With r2SCAN meta-GGA, we obtain for an O atom (bonded to 1 Ga and 2 Zn; 2.72 Å from the defect) at interstitial H (charge -1; as H on metal; nearest metals Ga at 1.6 Å, Zn at 2.9 Å, Ga at 3.2 Å, In at 3.2 Å and Ga at 3.3 Å) in amorphous InGaZnO<sub>4</sub> (a-InGaZnO<sub>4</sub>) (remark: not checked against measurements; a learned potential made the glass; usually not the lowest form at this charge; without the cell's charged background, about 0.2 eV higher per unit of positive charge; with the core hole its sign may differ) an O 1s BE shift (initial state only) vs. mean O BE of the defect-free film of 0.18 eV and an initial-state ΔBE(O 1s) vs. the same atom without the defect of -0.06 eV.
Calculations on atomic Cl adsorbed on Si(100)-(2×1), with one Br on each dimer atom (coverage 0.85 per nm²) with RPBE-D3//r2SCAN+rVV10 (remark: not checked against measurements) yield an adsorption energy (negative if bound) of -1.18 eV and a ΔE<sub>ads</sub> relative to ½ Cl<sub>2</sub>(g) of 0.11 eV.
Calculations on a single Cu adatom on a pseudomorphic Cu monolayer on Ru(0001) with r2SCAN+rVV10 (remark: not checked against measurements; the added element's arrangement is assumed) yield an E<sub>d</sub> (hopping, easiest direction) of 0.085 eV.
With rev-vdW-DF2, we obtain for solid Cu4(C3H5O2)3(O2CCF3) (C3H5O2 has SMILES CCC(=O)[O-]) (molecular crystal, space group P-1, 2 formula units per primitive cell, an ordered model of a disordered crystal) a mean Cu–O bond distance of 1.879 Å, a mean bridged Cu-Cu distance of 2.666 Å, a shortest intermolecular O···H distance of 2.34 Å, a shortest nonbonded H...H distance between molecules of 2.07 Å, a shortest intermolecular C···H distance of 2.70 Å and a shortest nonbonded Cu...Cu distance between molecules of 3.32 Å.
Calculations on the gas-phase reaction InCl2(NiPr2) → InCl2(NHiPr) + propene with PBE0-D3(BJ) yield a modulus of the imaginary harmonic frequency of the transition structure of 1294 cm^-1, a length of the C-H bond being cleaved at the first-order saddle point of 1.650 Å, a length of the N-C bond being cleaved at the first-order saddle point of 1.560 Å and an interatomic distance between nitrogen and hydrogen in the transition state, for the bond that forms of 1.166 Å.
With PBEsol ΔSCF on r2SCAN+rVV10 geometries, we obtain for a Si atom (in SiH2; bonded to 2 H, and to 2 O of the surface) of reacted SiH2I2 (split into SiH2 (on O) and 2 × I (on Mo)) on Mo(110)-(2×1) with 0.5 ML of O in threefold hollow sites (coverage 0.89 per nm²) (remark: its lab check passed, but had no case like this; other products may be lower) a Si 2p3/2 binding energy (referenced to the Fermi level, calibrated to one measured line) of 101.73 eV.
Calculations on a single Rh adatom on Rh(111) with 25% of the surface-layer atoms replaced by In with r2SCAN+rVV10 (remark: this method missed its lab check on metal adatoms; the slab's magnetism may be an artefact; the added element's arrangement is assumed) yield an adatom adsorption energy, E<sub>ads</sub> = E(slab+atom) − E(slab) − E(atom) of -4.227 eV.
With HSE06 + Boltzmann transport with a constant mean free path, we obtain for La<sub>2</sub>MgCu<sub>2</sub> (P4/mbm) (r2SCAN structure) (remark: the same calculation in r2SCAN missed its lab check) an ordinary Hall effect (OHE) coefficient in a weak a-axis magnetic field at 295 K (negative for electrons) of -0.130 ×10⁻¹⁰ m³/C, an ordinary weak-field Hall coefficient at 295 K with the field along the c axis (negative for electron-like carriers) of -1.94 ×10⁻¹⁰ m³/C and a directionally averaged low-field Hall coefficient R<sub>0</sub> at T = 295 K of -0.732 ×10⁻¹⁰ m³/C.
Calculations on the hydrolytic cleavage in water of the germanium–hydrogen bond of germanium modeled as a GeH(GeH<sub>3</sub>)<sub>2</sub>–H cluster (3 further explicit waters, in pure water, direct path with no adduct) with ωB97M-V/C-PCM//B3LYP-D4 (remark: this method missed its lab check; the change with temperature is unreliable; ωB97M-V's barriers for Ge and SiGe are far above those from measured etch rates) yield a log₁₀(k<sub>TST</sub>/s⁻¹) per bond (pure H₂O, 80 °C) of -18.1 and a log₁₀(k<sub>TST</sub>/s⁻¹) per bond (pure H₂O, 160 °C) of -14.0.
Calculations on the reaction SnCl3* + F* + SiCl4(g) → SnCl4* + SiFCl3(g) at a top Sn atom (originally bonded to 5 O and 1 F) on fluorine-terminated rutile SnO<sub>2</sub>(110) at 9.3 F nm⁻² (1.29 nm² cell) with rev-vdW-DF2//r2SCAN+rVV10 (remark: not checked against measurements; a state may be metastable; sensitive to the slab's thickness; the last uptake includes an O atom's return to its site) yield a reaction energy ΔE for taking up the ligand of 0.05 eV.
Calculations on MoF<sub>6</sub> adsorbed on the (0001) face of β-Si<sub>3</sub>N<sub>4</sub> carrying 6.0 × 10¹⁴ cm⁻² OH and 6.0 × 10¹⁴ cm⁻² NH (coverage 0.67 per nm², intact) with HSE06-D3//r2SCAN+rVV10 (remark: not checked against measurements; the surface is metastable, as it has a lower form; a bond of the surface opens) yield an adsorption energy (negative if bound) of -0.47 eV.
Calculations on the reaction Ru(tmm)(CO)3 → Ru(tmm)(CO)2* + CO (Ru(tmm)(CO)3 = tricarbonyl(trimethylenemethane)ruthenium) at a full inhibitor layer of acetic acid (bound by AcOH + OH* → C2H3O2* + H2O; 3.4 per nm²) on amorphous SiO<sub>2</sub> film surface with an areal OH density of 4.1/nm² (1.45 nm² cell) with r2SCAN+rVV10 (remark: not checked against measurements; one patch of a glass that a learned potential made; the slab has a lower form) yield a ΔE<sub>rxn</sub> (separated reactants → adsorbed products) of 0.91 eV and a reaction energy between isolated reactants and isolated products of 1.19 eV.
Calculations on a (111) slab in vacuum with 8 cation layers cleaved from bulk cubic HfO<sub>2</sub> (space group P-43m) (bare, held to its symmetry) with r2SCAN+rVV10 (remark: not checked against measurements; keeps its phase only while its symmetry is held) yield an effective coordination number (ECoN) of cation layer 7 from the higher-vacuum-level surface of 7.4 and an effective coordination number (ECoN) of cation layer 8 from the higher-vacuum-level surface of 6.6.
Calculations on the gas-phase dissociation NbI2⁺ → NbI + I⁺ with ωB97M-V//ωB97X-D3(BJ) (remark: not checked against measurements; includes a large, rough spin-orbit shift) yield a ΔE<sub>diss</sub>(0 K) of 5.96 eV.
Calculations on the reaction C4H7O2* + H* → C3H8 + CO2* at a full inhibitor layer of butanoic acid (bound by nPrCOOH + OH* → C4H7O2* + H2O; 4.5 per nm²) on amorphous Al<sub>2</sub>O<sub>3</sub> film surface with an areal OH density of 7.2/nm² (1.11 nm² cell) with transition-state theory on rev-vdW-DF2//r2SCAN+rVV10 (remark: r2SCAN+rVV10 missed its lab check on layers' densities and losses; one patch of a glass that a learned potential made; the slab has a lower form; with estimated vibrations) yield a log10(k<sub>f</sub>/s⁻¹) at 250 °C of -9.5.
Calculations on the perovskite polymorph of BaSnO<sub>3</sub> ((111) film at -2% biaxial strain, space group R-3m, pseudocubic axes a ≤ b ≤ c, single domain at 0 K and fixed strain) with r2SCAN+rVV10 with PBEsol's Born charges and ε∞ (remark: not checked against measurements) yield a large-signal out-of-plane permittivity over ±1 MV/cm of 18.4, an electric-field-induced polarisation normal to the film plane at 1 MV/cm of 1.54 μC cm⁻² and a stored energy density U (E = 1 MV/cm, out of plane) of 0.77 J/cm³.
Calculations on the reaction [C8H17S]* + Hf(NMe2)4 → NMe2* + [C8H17S]Hf(NMe2)3 (Hf(NMe2)4 = tetrakis(dimethylamido)hafnium) at a full inhibitor layer of 1-octanethiol (bound by OctSH → C8H17S* + ½ H2; 6.1 per nm²), less one molecule per cell, on bare Cu(111) slab (1.48 nm² cell, gas at 10 Pa) with transition-state theory on optB88-vdW//r2SCAN+rVV10 (remark: not checked against measurements; from a constrained structure, not a true saddle; the final products' energy is unknown; with estimated vibrations) yield a log10(r<sub>net</sub> / s⁻¹) per site at 150 °C, competing reactions neglected of -68.4, a log10(r<sub>net</sub> / s⁻¹) per site at 250 °C, competing reactions neglected of -56.4 and a log10(r<sub>net</sub> / s⁻¹) per site at 350 °C, competing reactions neglected of -48.2.
With ωB97M-V//ωB97X-D3(BJ), we obtain for the gas-phase electron–ReO<sub>2</sub>Cl collision process yielding the ReO<sub>2</sub>⁺ fragment ion, a neutral Cl atom and 2 free electrons (remark: not checked against measurements; a ground state's spin is unsure) a thermodynamic threshold (T = 0 K) of 14.12 eV.
With DFT-LDA, we obtain for 1L-GeSe in the SnS-type phase (at +4% strain along the zigzag axis with the other axis held, in a form with no polar shift, on the polar form's lattice) (remark: not checked against measurements) a total-energy difference E − E(polar) of 32.89 meV per 4-atom cell.
With PBEsol on r2SCAN+rVV10 geometries, we obtain for (Ta, N) co-doped anatase TiO<sub>2</sub> (1 Ta_Ti + 1 N_O in 16 f.u.) (lowest arrangement found, stress-free, space group Pm, the ideal anatase cell's axes a ≤ b) (remark: this method missed its lab check) an ε<sub>∞</sub>,aa of 6.80, an ε^∞_bb of 7.07 and an optical permittivity ε<sub>∞</sub> along c of 6.32.
Calculations on polar orthorhombic (Pca21) ZrO2 with Ba on 3.12% of the cation sites and compensating vacancies on 1.56% of the O sites ((111) film at -3% biaxial strain, one quasi-random Zr31BaO63 cell, uniform polarization reversal with oxygen crossing the cation planes, through Pbcm) with r2SCAN meta-GGA (remark: not checked against measurements) yield a switching barrier E<sub>b</sub> of 106.7 meV per formula unit, an energy of the switched state relative to the initial state, with the dopant sites unchanged of -8.6 meV per formula unit and a P<sub>s</sub> = ΔP/2 along the c axis of 61.7 μC cm⁻².
With r2SCAN meta-GGA, we obtain for a free-standing 1.2 nm diameter [10-10] nanowire of MoP (P-6m2) (44 atoms per repeat, as Mo22P22) (remark: magnetic here, unlike the bulk, perhaps spuriously; functionals differ widely on its moments) a DOS at E<sub>F</sub> of 0.589 states/(eV atom).
Calculations on an isolated neutral Br–Mo atom pair (lowest electronic state found, relative to the separate atoms) with scalar-relativistic LDA (remark: not checked against measurements) yield a pair potential V(r) at r = 1.3 Å of 47.02 eV, a pair potential V(r) at r = 1.4 Å of 29.40 eV, a pair potential V(r) at r = 1.5 Å of 17.91 eV, a pair potential V(r) at r = 1.6 Å of 10.15 eV, a pair potential V(r) at r = 1.8 Å of 1.427 eV and a pair potential V(r) at r = 2 Å of -2.411 eV.
Calculations on Ru substituting for Ti in amorphous Ti<sub>38</sub>B<sub>25</sub>N<sub>37</sub> (mean over sites) with RPBE on r2SCAN geometries (remark: not checked against measurements; a learned potential made the glass; the electronic state varies in some hops; sites were chosen for an easy hop of the host's atom) yield an energy barrier for hopping into an adjacent Ti vacancy of 1.93 eV.